Relaxed structures from a DFT study of these cases, among others:
- the reaction 1/2 F2(g) → F(surface) on initially bare Ag(111), after adsorbing 1.2 F per nm²
- the reaction F(g) → F(surface) on initially bare Ag(111), after adsorbing 1.2 F per nm²
- the reaction HF(g) → F(surface) + 1/2 H2(g) on initially bare Ag(111), after adsorbing 1.2 F per nm²
- the removal of one surface atom as Ag(g) on initially bare Ag(111), after adsorbing 1.2 F per nm²
- the removal of one surface atom as Ag(g) on bare Ag(111)
- the reaction 1/2 F2(g) → F(surface) on initially bare Ag(111), after adsorbing 3.5 F per nm²
- the reaction F(g) → F(surface) on initially bare Ag(111), after adsorbing 3.5 F per nm²
- the reaction HF(g) → F(surface) + 1/2 H2(g) on initially bare Ag(111), after adsorbing 3.5 F per nm²

They can include metastable forms and reference structures, such as a clean host or a free molecule. Learned potentials proposed many of the starting structures, and made any amorphous part.

The surface at one coverage (Ag60F), relaxed in r2SCAN+rVV10 with the first 24 atoms held:
61
Lattice="9.9855 0 0 -4.9928 8.6477 0 0 0 29" pbc="T T F"
Ag 3.329 0 2
Ag 8.321 0 2
Ag 0.832 1.441 2
Ag 5.825 1.441 2
Ag -1.664 2.883 2
Ag 3.329 2.883 2
Ag 0.832 4.324 2
Ag 5.825 4.324 2
Ag -1.664 5.765 2
Ag 3.329 5.765 2
Ag -4.161 7.206 2
Ag 0.832 7.206 2
Ag 1.664 0 4.354
Ag 6.657 0 4.354
Ag -0.832 1.441 4.354
Ag 4.161 1.441 4.354
Ag 1.664 2.883 4.354
Ag 6.657 2.883 4.354
Ag -0.832 4.324 4.354
Ag 4.161 4.324 4.354
Ag -3.329 5.765 4.354
Ag 1.664 5.765 4.354
Ag -0.832 7.206 4.354
Ag 4.161 7.206 4.354
Ag 2.488 1.426 6.701
Ag 7.471 1.427 6.705
Ag -0.006 2.864 6.696
Ag 4.98 2.868 6.696
Ag 2.491 4.305 6.696
Ag 7.481 4.31 6.695
Ag -0.003 5.742 6.705
Ag 4.99 5.759 6.705
Ag -2.502 7.197 6.697
Ag 2.489 7.192 6.695
Ag -0.013 8.633 6.696
Ag 4.988 8.637 6.697
Ag 8.308 2.855 9.028
Ag 5.808 4.292 9.029
Ag -1.683 5.738 9.027
Ag 3.31 5.734 9.029
Ag 0.816 7.181 9.028
Ag 3.316 8.618 9.028
Ag 0.826 1.413 9.064
Ag 5.794 1.413 9.056
Ag 3.308 2.846 9.063
Ag 0.824 4.281 9.056
Ag 5.816 7.19 9.057
Ag -1.685 8.628 9.065
Ag 4.239 1.413 11.412
Ag 9.112 1.411 11.364
Ag 1.602 2.934 11.409
Ag 6.657 2.864 11.383
Ag -0.865 4.303 11.38
Ag 4.157 4.316 11.367
Ag 6.645 5.716 11.383
Ag 1.649 5.755 11.383
Ag -0.836 7.156 11.362
Ag 4.126 7.169 11.384
Ag -3.392 8.537 11.412
Ag 1.663 8.607 11.381
F 2.48 1.411 12.885

The surface at one coverage (Ag60F3), relaxed in r2SCAN+rVV10 with the first 24 atoms held:
63
Lattice="9.9855 0 0 -4.9928 8.6477 0 0 0 29" pbc="T T F"
Ag 3.329 0 2
Ag 8.321 0 2
Ag 0.832 1.441 2
Ag 5.825 1.441 2
Ag -1.664 2.883 2
Ag 3.329 2.883 2
Ag 0.832 4.324 2
Ag 5.825 4.324 2
Ag -1.664 5.765 2
Ag 3.329 5.765 2
Ag -4.161 7.206 2
Ag 0.832 7.206 2
Ag 1.664 0 4.354
Ag 6.657 0 4.354
Ag -0.832 1.441 4.354
Ag 4.161 1.441 4.354
Ag 1.664 2.883 4.354
Ag 6.657 2.883 4.354
Ag -0.832 4.324 4.354
Ag 4.161 4.324 4.354
Ag -3.329 5.765 4.354
Ag 1.664 5.765 4.354
Ag -0.832 7.206 4.354
Ag 4.161 7.206 4.354
Ag 2.497 1.43 6.693
Ag 7.477 1.443 6.701
Ag -0.007 2.875 6.698
Ag 4.986 2.872 6.695
Ag 2.49 4.31 6.702
Ag 7.484 4.314 6.696
Ag -0.009 5.75 6.691
Ag 4.984 5.759 6.7
Ag -2.499 7.196 6.703
Ag 2.49 7.188 6.689
Ag -0.007 8.639 6.698
Ag 4.994 8.634 6.69
Ag 0.829 1.43 9.024
Ag 5.814 4.304 9.043
Ag 0.812 7.185 9.024
Ag 3.314 8.636 8.991
Ag 5.796 1.42 9.058
Ag 3.323 2.864 9.054
Ag 8.322 2.879 9.059
Ag 0.826 4.31 9.059
Ag -1.677 5.741 9.055
Ag 3.322 5.733 9.054
Ag 5.823 7.177 9.054
Ag -1.682 8.627 9.058
Ag 2.492 7.218 11.342
Ag 4.953 8.638 11.343
Ag 5.039 0.025 11.396
Ag 2.506 1.361 11.361
Ag 7.49 1.403 11.359
Ag -0.079 2.836 11.398
Ag 4.965 2.823 11.384
Ag -2.463 4.299 11.385
Ag 2.528 4.382 11.386
Ag 0.032 5.697 11.361
Ag 4.945 5.812 11.405
Ag -2.595 7.189 11.388
F 1.688 2.87 12.86
F 5.816 4.299 12.904
F -0.865 7.162 12.861

The surface at one coverage (Ag60F3), relaxed in r2SCAN+rVV10 with the first 24 atoms held:
63
Lattice="9.9855 0 0 -4.9928 8.6477 0 0 0 29" pbc="T T F"
Ag 3.329 0 2
Ag 8.321 0 2
Ag 0.832 1.441 2
Ag 5.825 1.441 2
Ag -1.664 2.883 2
Ag 3.329 2.883 2
Ag 0.832 4.324 2
Ag 5.825 4.324 2
Ag -1.664 5.765 2
Ag 3.329 5.765 2
Ag -4.161 7.206 2
Ag 0.832 7.206 2
Ag 1.664 0 4.354
Ag 6.657 0 4.354
Ag -0.832 1.441 4.354
Ag 4.161 1.441 4.354
Ag 1.664 2.883 4.354
Ag 6.657 2.883 4.354
Ag -0.832 4.324 4.354
Ag 4.161 4.324 4.354
Ag -3.329 5.765 4.354
Ag 1.664 5.765 4.354
Ag -0.832 7.206 4.354
Ag 4.161 7.206 4.354
Ag 2.493 1.43 6.692
Ag 7.481 1.433 6.694
Ag -0.009 2.874 6.693
Ag 4.986 2.87 6.692
Ag 2.485 4.304 6.713
Ag 7.477 4.319 6.715
Ag 4.984 5.749 6.693
Ag -0.007 5.753 6.691
Ag -2.499 7.194 6.693
Ag 2.487 7.191 6.693
Ag 0.002 8.635 6.713
Ag 4.986 8.635 6.725
Ag 0.831 1.438 9.034
Ag 8.307 2.866 9.034
Ag 3.313 5.737 9.034
Ag 5.823 7.164 9.033
Ag -1.671 8.626 9.036
Ag 3.295 8.625 9.034
Ag 5.813 1.423 9.063
Ag 3.321 2.856 9.064
Ag 0.813 4.304 9.064
Ag 5.806 4.298 9.064
Ag -1.673 5.746 9.064
Ag 0.821 7.178 9.063
Ag 9.15 1.401 11.354
Ag 4.099 1.466 11.373
Ag 1.605 2.779 11.403
Ag 6.628 2.793 11.372
Ag -0.778 4.281 11.373
Ag 4.215 4.319 11.372
Ag 1.634 5.808 11.371
Ag 6.597 5.823 11.406
Ag -0.893 7.135 11.372
Ag 4.158 7.201 11.354
Ag -3.361 8.624 11.354
Ag 1.747 8.624 11.405
F 2.489 4.308 12.862
F 7.48 4.293 12.864
F -0.018 8.624 12.863

The surface at one coverage (Ag60F4), relaxed in r2SCAN+rVV10 with the first 24 atoms held:
64
Lattice="9.9855 0 0 -4.9928 8.6477 0 0 0 29" pbc="T T F"
Ag 3.329 0 2
Ag 8.321 0 2
Ag 0.832 1.441 2
Ag 5.825 1.441 2
Ag -1.664 2.883 2
Ag 3.329 2.883 2
Ag 0.832 4.324 2
Ag 5.825 4.324 2
Ag -1.664 5.765 2
Ag 3.329 5.765 2
Ag -4.161 7.206 2
Ag 0.832 7.206 2
Ag 1.664 0 4.354
Ag 6.657 0 4.354
Ag -0.832 1.441 4.354
Ag 4.161 1.441 4.354
Ag 1.664 2.883 4.354
Ag 6.657 2.883 4.354
Ag -0.832 4.324 4.354
Ag 4.161 4.324 4.354
Ag -3.329 5.765 4.354
Ag 1.664 5.765 4.354
Ag -0.832 7.206 4.354
Ag 4.161 7.206 4.354
Ag 2.495 1.432 6.708
Ag 7.488 1.432 6.708
Ag -0.01 2.877 6.694
Ag 4.983 2.877 6.693
Ag 2.494 4.311 6.689
Ag 7.486 4.311 6.689
Ag -0.005 5.756 6.703
Ag 4.988 5.756 6.703
Ag -2.499 7.201 6.689
Ag 2.494 7.201 6.689
Ag -0.01 8.636 6.694
Ag 4.983 8.636 6.694
Ag 0.815 1.427 9.026
Ag 5.808 1.427 9.026
Ag 0.827 4.304 9.033
Ag 5.82 4.304 9.033
Ag -1.669 5.75 9.039
Ag 3.323 5.75 9.039
Ag 0.827 7.196 9.034
Ag 5.82 7.196 9.034
Ag 3.319 2.872 9.062
Ag 8.312 2.872 9.062
Ag -1.674 8.627 9.063
Ag 3.319 8.627 9.063
Ag -3.265 5.75 11.34
Ag 1.727 5.75 11.34
Ag 4.104 1.426 11.372
Ag 9.097 1.425 11.372
Ag 1.668 2.909 11.367
Ag 6.661 2.909 11.367
Ag -0.861 4.249 11.371
Ag 4.131 4.249 11.37
Ag -0.861 7.251 11.372
Ag 4.131 7.25 11.373
Ag -3.324 8.59 11.369
Ag 1.669 8.59 11.369
F 0.012 5.749 12.84
F 5.006 5.749 12.84
F 0.83 1.427 12.886
F 5.822 1.427 12.886

The surface at one coverage (Ag60F4), relaxed in r2SCAN+rVV10 with the first 24 atoms held:
64
Lattice="9.9855 0 0 -4.9928 8.6477 0 0 0 29" pbc="T T F"
Ag 3.329 0 2
Ag 8.321 0 2
Ag 0.832 1.441 2
Ag 5.825 1.441 2
Ag -1.664 2.883 2
Ag 3.329 2.883 2
Ag 0.832 4.324 2
Ag 5.825 4.324 2
Ag -1.664 5.765 2
Ag 3.329 5.765 2
Ag -4.161 7.206 2
Ag 0.832 7.206 2
Ag 1.664 0 4.354
Ag 6.657 0 4.354
Ag -0.832 1.441 4.354
Ag 4.161 1.441 4.354
Ag 1.664 2.883 4.354
Ag 6.657 2.883 4.354
Ag -0.832 4.324 4.354
Ag 4.161 4.324 4.354
Ag -3.329 5.765 4.354
Ag 1.664 5.765 4.354
Ag -0.832 7.206 4.354
Ag 4.161 7.206 4.354
Ag 2.491 1.431 6.691
Ag 7.484 1.431 6.691
Ag -0.006 2.872 6.721
Ag 4.986 2.872 6.721
Ag 2.49 4.314 6.691
Ag 7.483 4.314 6.691
Ag -0.006 5.755 6.691
Ag 4.987 5.755 6.691
Ag -2.503 7.196 6.721
Ag 2.49 7.196 6.721
Ag -0.006 8.637 6.691
Ag 4.987 8.637 6.691
Ag 0.827 1.415 9.051
Ag 5.819 1.415 9.051
Ag 3.309 2.865 9.05
Ag 8.302 2.865 9.05
Ag 0.826 4.313 9.05
Ag 5.819 4.313 9.05
Ag -1.67 5.739 9.051
Ag 3.323 5.739 9.051
Ag 0.813 7.189 9.05
Ag 5.805 7.189 9.05
Ag -1.67 8.636 9.05
Ag 3.322 8.636 9.05
Ag 1.619 0.039 11.367
Ag 6.611 0.039 11.367
Ag 4.116 1.364 11.368
Ag 9.109 1.364 11.368
Ag 1.72 2.863 11.368
Ag 6.712 2.863 11.368
Ag -0.878 4.363 11.367
Ag 4.115 4.363 11.367
Ag 1.62 5.688 11.368
Ag 6.612 5.688 11.368
Ag -0.777 7.187 11.368
Ag 4.216 7.187 11.368
F -0.012 2.863 12.851
F 4.981 2.863 12.851
F -2.509 7.187 12.851
F 2.484 7.187 12.851

The surface at one coverage (Ag60F6), relaxed in r2SCAN+rVV10 with the first 24 atoms held:
66
Lattice="9.9855 0 0 -4.9928 8.6477 0 0 0 29" pbc="T T F"
Ag 3.329 0 2
Ag 8.321 0 2
Ag 0.832 1.441 2
Ag 5.825 1.441 2
Ag -1.664 2.883 2
Ag 3.329 2.883 2
Ag 0.832 4.324 2
Ag 5.825 4.324 2
Ag -1.664 5.765 2
Ag 3.329 5.765 2
Ag -4.161 7.206 2
Ag 0.832 7.206 2
Ag 1.664 0 4.354
Ag 6.657 0 4.354
Ag -0.832 1.441 4.354
Ag 4.161 1.441 4.354
Ag 1.664 2.883 4.354
Ag 6.657 2.883 4.354
Ag -0.832 4.324 4.354
Ag 4.161 4.324 4.354
Ag -3.329 5.765 4.354
Ag 1.664 5.765 4.354
Ag -0.832 7.206 4.354
Ag 4.161 7.206 4.354
Ag 2.486 1.432 6.698
Ag 7.481 1.429 6.693
Ag -0.004 2.864 6.71
Ag 4.991 2.877 6.697
Ag 2.496 4.315 6.68
Ag 7.492 4.317 6.688
Ag -0.008 5.758 6.694
Ag 4.994 5.759 6.698
Ag -2.501 7.197 6.73
Ag 2.486 7.202 6.698
Ag -0.013 8.641 6.69
Ag 4.986 8.637 6.693
Ag 5.817 1.423 9.049
Ag 3.334 2.874 9.032
Ag 8.305 2.851 9.047
Ag 0.829 4.296 9.012
Ag 5.838 4.317 9.041
Ag 3.322 5.768 9.019
Ag 0.808 7.209 9.04
Ag 3.312 0 9.077
Ag 0.824 1.4 9.075
Ag -1.665 5.738 9.062
Ag 5.807 7.209 9.076
Ag 3.311 8.644 9.065
Ag 1.772 2.854 11.325
Ag 4.106 4.441 11.316
Ag 1.58 5.648 11.296
Ag -0.758 1.404 11.398
Ag 4.175 1.435 11.357
Ag 6.657 2.949 11.373
Ag -0.889 4.338 11.363
Ag 6.679 5.718 11.374
Ag -0.819 7.117 11.376
Ag 4.129 7.236 11.363
Ag 1.567 8.611 11.386
Ag 1.653 0.025 11.47
F 7.499 1.438 12.793
F 0.168 3.047 12.829
F 4.856 3.054 12.822
F 2.368 6.999 12.82
F 5.795 7.043 12.885
F -1.525 8.556 12.885

The surface at one coverage (Ag60F9), relaxed in r2SCAN+rVV10 with the first 24 atoms held:
69
Lattice="9.9855 0 0 -4.9928 8.6477 0 0 0 29" pbc="T T F"
Ag 3.329 0 2
Ag 8.321 0 2
Ag 0.832 1.441 2
Ag 5.825 1.441 2
Ag -1.664 2.883 2
Ag 3.329 2.883 2
Ag 0.832 4.324 2
Ag 5.825 4.324 2
Ag -1.664 5.765 2
Ag 3.329 5.765 2
Ag -4.161 7.206 2
Ag 0.832 7.206 2
Ag 1.664 0 4.354
Ag 6.657 0 4.354
Ag -0.832 1.441 4.354
Ag 4.161 1.441 4.354
Ag 1.664 2.883 4.354
Ag 6.657 2.883 4.354
Ag -0.832 4.324 4.354
Ag 4.161 4.324 4.354
Ag -3.329 5.765 4.354
Ag 1.664 5.765 4.354
Ag -0.832 7.206 4.354
Ag 4.161 7.206 4.354
Ag 4.998 0.001 6.71
Ag 9.978 0.008 6.684
Ag 2.5 1.445 6.713
Ag 7.485 1.435 6.695
Ag -0.007 2.874 6.714
Ag 4.973 2.875 6.727
Ag 2.491 4.309 6.711
Ag 7.483 4.317 6.703
Ag 4.985 5.749 6.704
Ag -0.004 5.755 6.7
Ag -2.495 7.208 6.677
Ag 2.495 7.201 6.696
Ag 0.858 4.303 9.04
Ag -1.728 5.832 8.989
Ag -4.182 7.252 8.969
Ag 3.344 0.008 9.063
Ag 8.316 -0.001 9.054
Ag 0.839 1.437 9.077
Ag 5.829 1.427 9.068
Ag 8.304 2.835 9.05
Ag 3.329 2.876 9.146
Ag 5.812 4.291 9.055
Ag 3.312 5.731 9.053
Ag 0.838 7.181 9.053
F -0.909 4.496 10.65
F 6.313 5.882 10.858
Ag -0.791 7.178 11.345
Ag 4.135 7.173 11.276
Ag 1.7 0.016 11.354
Ag 4.117 1.397 11.432
Ag 9.097 1.424 11.404
Ag 6.692 2.805 11.353
Ag 1.718 2.877 11.441
Ag 1.761 5.675 11.392
Ag 1.716 8.531 11.37
Ag 4.261 4.202 11.49
F 0.014 2.913 12.785
F 5.752 1.132 12.897
F 0.248 5.934 12.94
F 4.996 8.511 12.914
Ag -1.602 4.663 13.034
F 3.689 5.723 13.027
F -2.242 7.556 13.018
F 6.204 4.093 13.109
Ag 5.906 6.366 13.581

The surface at one coverage (Ag60F12), relaxed in r2SCAN+rVV10 with the first 24 atoms held:
72
Lattice="9.9855 0 0 -4.9928 8.6477 0 0 0 29" pbc="T T F"
Ag 3.329 0 2
Ag 8.321 0 2
Ag 0.832 1.441 2
Ag 5.825 1.441 2
Ag -1.664 2.883 2
Ag 3.329 2.883 2
Ag 0.832 4.324 2
Ag 5.825 4.324 2
Ag -1.664 5.765 2
Ag 3.329 5.765 2
Ag -4.161 7.206 2
Ag 0.832 7.206 2
Ag 1.664 0 4.354
Ag 6.657 0 4.354
Ag -0.832 1.441 4.354
Ag 4.161 1.441 4.354
Ag 1.664 2.883 4.354
Ag 6.657 2.883 4.354
Ag -0.832 4.324 4.354
Ag 4.161 4.324 4.354
Ag -3.329 5.765 4.354
Ag 1.664 5.765 4.354
Ag -0.832 7.206 4.354
Ag 4.161 7.206 4.354
Ag -2.474 4.329 6.616
Ag 4.989 0.012 6.715
Ag 7.488 1.423 6.694
Ag 2.506 1.454 6.718
Ag -0.001 2.868 6.688
Ag 4.988 2.893 6.718
Ag 2.511 4.318 6.71
Ag -0.006 5.775 6.687
Ag 4.982 5.764 6.72
Ag -2.511 7.228 6.719
Ag 2.506 7.191 6.698
Ag 4.995 8.641 6.708
F 6.323 4.422 8.704
Ag 0.813 1.431 9.048
Ag 5.767 1.42 9.025
Ag 8.323 2.857 8.95
Ag 0.844 4.324 8.976
Ag -1.598 5.791 8.991
Ag 0.825 7.193 9.028
Ag 3.312 0.025 9.082
Ag 3.349 2.883 9.107
Ag 3.311 5.731 9.077
Ag 5.738 7.223 9.068
Ag 3.291 8.611 9.087
Ag 5.322 4.496 10.704
F 6.881 2.487 10.776
F -0.715 3.977 10.844
F -2.88 6.324 10.802
F 1.778 5.31 11.084
Ag 1.589 2.908 11.335
Ag 1.546 0.136 11.405
Ag 9.064 1.463 11.388
Ag 3.977 7.117 11.417
Ag 1.515 8.514 11.35
F -1.102 8.408 11.466
Ag -0.354 6.246 11.61
Ag 4.228 2.043 11.696
Ag 3.654 4.547 12.818
Ag 6.039 5.969 13.048
F 5.83 1.024 13.141
Ag 6.346 3.305 13.064
F -4.455 8.127 13.304
F -1.799 5.409 13.444
F 8.408 2.277 13.488
F 2.889 6.595 13.505
F 1.908 3.321 13.578
Ag -0.053 4.174 13.56
Ag 8.126 0.094 13.735

The surface at one coverage (Ag60F18), relaxed in r2SCAN+rVV10 with the first 24 atoms held:
78
Lattice="9.9855 0 0 -4.9928 8.6477 0 0 0 29" pbc="T T F"
Ag 3.329 0 2
Ag 8.321 0 2
Ag 0.832 1.441 2
Ag 5.825 1.441 2
Ag -1.664 2.883 2
Ag 3.329 2.883 2
Ag 0.832 4.324 2
Ag 5.825 4.324 2
Ag -1.664 5.765 2
Ag 3.329 5.765 2
Ag -4.161 7.206 2
Ag 0.832 7.206 2
Ag 1.664 0 4.354
Ag 6.657 0 4.354
Ag -0.832 1.441 4.354
Ag 4.161 1.441 4.354
Ag 1.664 2.883 4.354
Ag 6.657 2.883 4.354
Ag -0.832 4.324 4.354
Ag 4.161 4.324 4.354
Ag -3.329 5.765 4.354
Ag 1.664 5.765 4.354
Ag -0.832 7.206 4.354
Ag 4.161 7.206 4.354
Ag 7.486 1.433 6.645
Ag 0.009 2.884 6.644
Ag 4.978 0 6.658
Ag 2.506 1.43 6.659
Ag 5 2.889 6.653
Ag 2.494 4.323 6.655
Ag 7.478 4.328 6.652
Ag -0.005 5.756 6.655
Ag 4.994 5.759 6.661
Ag -2.492 7.216 6.666
Ag 2.497 7.207 6.653
Ag 4.989 8.647 6.655
F 5.825 1.435 8.436
F 0.855 1.452 8.427
F -1.651 2.881 8.403
F 3.352 2.879 8.427
F -1.689 5.76 8.438
F 3.32 5.773 8.437
F 0.816 7.205 8.411
F 5.819 7.206 8.424
F 3.33 0.003 8.52
F 8.317 0.01 8.456
F 0.837 4.319 8.463
F 5.827 4.322 8.493
Ag 9.162 1.418 10.191
Ag 4.172 1.452 10.243
Ag 1.693 2.872 10.222
Ag 6.671 2.891 10.187
Ag -0.825 4.321 10.21
Ag 4.142 4.345 10.241
Ag 1.664 5.774 10.245
Ag 1.642 8.615 10.22
Ag -3.331 5.806 10.269
Ag -0.836 7.178 10.269
Ag 4.154 7.187 10.265
Ag -3.353 8.628 10.267
Ag 7.417 1.535 12.417
Ag -0.045 2.753 12.437
Ag 5.014 0.063 12.514
Ag 2.522 1.475 12.506
Ag 4.953 2.848 12.486
Ag -2.389 4.333 12.463
Ag 2.512 4.256 12.517
Ag 0.015 5.753 12.511
Ag 2.408 7.227 12.537
Ag 4.976 8.608 12.518
Ag 5.061 5.78 12.552
Ag -2.5 7.172 12.612
F 1.657 0.158 14.036
F 8.194 0.214 13.957
F 0.71 4.117 13.955
F 5.998 4.137 13.969
F 3.34 5.766 13.96
F -0.675 7.285 14.036

The surface at one coverage (Ag60F24), relaxed in r2SCAN+rVV10 with the first 24 atoms held:
84
Lattice="9.9855 0 0 -4.9928 8.6477 0 0 0 29" pbc="T T F"
Ag 3.329 0 2
Ag 8.321 0 2
Ag 0.832 1.441 2
Ag 5.825 1.441 2
Ag -1.664 2.883 2
Ag 3.329 2.883 2
Ag 0.832 4.324 2
Ag 5.825 4.324 2
Ag -1.664 5.765 2
Ag 3.329 5.765 2
Ag -4.161 7.206 2
Ag 0.832 7.206 2
Ag 1.664 0 4.354
Ag 6.657 0 4.354
Ag -0.832 1.441 4.354
Ag 4.161 1.441 4.354
Ag 1.664 2.883 4.354
Ag 6.657 2.883 4.354
Ag -0.832 4.324 4.354
Ag 4.161 4.324 4.354
Ag -3.329 5.765 4.354
Ag 1.664 5.765 4.354
Ag -0.832 7.206 4.354
Ag 4.161 7.206 4.354
Ag 2.53 1.438 6.65
Ag -0.009 2.896 6.628
Ag 2.476 4.318 6.636
Ag -0.016 5.759 6.649
Ag 4.996 5.753 6.626
Ag 2.502 7.237 6.646
Ag 4.974 8.631 6.638
Ag 4.991 0.005 6.659
Ag 7.501 1.423 6.686
Ag 4.98 2.872 6.688
Ag 7.479 4.311 6.652
Ag -2.483 7.205 6.658
F 0.846 1.436 8.288
F 3.299 5.783 8.32
F 0.859 7.146 8.342
F 5.874 1.456 8.364
F -1.641 2.873 8.403
F 3.239 2.954 8.409
F 0.793 4.342 8.438
F 5.795 4.33 8.401
F -1.688 5.733 8.401
F 5.826 7.18 8.388
F -1.673 8.63 8.409
F 3.397 8.626 8.5
Ag 1.733 0.003 10.039
Ag 1.664 2.878 10.136
Ag -3.312 5.738 10.108
Ag 1.621 5.857 10.14
Ag 0.218 8.527 10.069
Ag -0.786 1.44 10.183
Ag -0.891 4.337 10.155
Ag 4.114 4.331 10.166
Ag 4.089 7.201 10.172
Ag 6.626 2.826 10.268
F 4.458 2.126 10.896
F 7.264 0.774 11.333
Ag 2.663 1.386 12.207
F -0.383 8.231 12.199
Ag 4.983 5.799 12.331
Ag -2.453 7.176 12.28
Ag 0.204 0.047 12.405
Ag 0.063 2.822 12.402
Ag 0.022 5.681 12.383
Ag 2.258 7.357 12.399
Ag -2.51 4.388 12.467
Ag 2.546 4.512 12.479
Ag 5.795 2.06 13.051
F 3.692 2.915 13.551
F 8.094 2.59 13.657
F 4.093 7.314 13.891
F 5.919 4.802 14.096
F 2.858 0.057 14.224
F 1.047 3.996 14.172
F -1.422 5.965 14.197
F 6.714 0.226 14.298
Ag 0.016 7.599 14.559
Ag 8.896 0.911 14.829
Ag 1.571 1.917 14.788
Ag -3.637 6.895 14.932
F 0.632 0.156 15.95
